{"compound": "AgCu2Al2In2", "space_group": "Amm2", "method": "PBEsol", "density of states within about 0.4 eV of the Fermi energy [states/eV per atom]": 0.364}